DFT results

With PBEsol, we obtain for Ir7Ti5 (P-3m1) a mass density of 14.19 g cm⁻³, a mean nearest-neighbour distance of 2.633 Å, a lattice parameter along the a axis of 5.182 Å, a c of 7.975 Å and a mean first-shell distance at the Ir site of 2.746 Å. With r²SCAN, we obtain for beta-HgS (F-43m) (uniaxial [110] strain of +3.6%) a mass density of 7.330 g cm⁻³, a mean nearest-neighbour distance of 2.579 Å, a smallest first-neighbour distance of sulfur of 2.579 Å, a distance from S to its farthest first-shell neighbor of 2.580 Å and an average lateral strain of -1.399 %. Measurements on unstrained HgS (metacinnabar (α', cubic), F-43m) find a density of 7.7 g/cm³.